{"formula": "(CH3)2NNH2(ads) → CH3N(CH2)NH2(ads) + H(ads) on Mo(110) at a PhEt precoverage of 1.7 nm⁻²", "case": "1.75 nm² cell, PhEt: ethylbenzene", "xc": "r2SCAN+rVV10//rev-vdW-DF2", "remark": "the same calculation in rev-vdW-DF2 missed its lab check on clean surfaces' barriers; the search may have missed a lower arrangement of the layer; the clean surface's cell may differ in width", "ETS(covered) − ETS(clean), both relative to the gas phase [eV]": 0.37}